First-principles data

SnO2 (space group P2_1/c, #14)
functional: DD-r2SCANH
calculated band gap: 3.58 eV
experiment: SnO2 (phase not stated): band gap 3.6 eV (macroscopic bulk)

Cu2SiS2Te (space group Imm2, #44)
functional: HSE06
calculated band gap: 1.58 eV

Pb4SrBaTe6 (space group C2/m, #12), -2.4% uniaxial strain along [010]
functional: r2SCAN
lattice parameter a: 8.210 Å
unit-cell parameter b: 13.81 Å
c-axis lattice parameter: 8.192 Å
crystal density: 6.864 g/cm³
⟨d_NN⟩: 3.243 Å
shortest Pb–X distance (X in the first shell): 3.200 Å

RhSn (space group P63/mmc)
functional: LDA
remark: doubtful
average band velocity magnitude at E_F: 8.018 10⁵ m/s

Na2TeCl4I2 (space group I4/m, #87)
functional: HSE06
remark: doubtful
conduction-band effective mass: 0.18 m_0

PtZrS3Te (space group P3m1, #156)
functional: HSE06
remark: doubtful: it includes the strain energy of another functional's geometry
E_form: -0.88 eV/atom

Rb2CaCd2O4 (space group C2/m)
functional: MACE-MPA-0+D3(BJ) (machine-learned potential)
V/N: 19.2 Å^3/atom

ZnHgMg2Cd2S6 (space group Cm, #8)
functional: HSE06
V/N: 23.6 Å^3/atom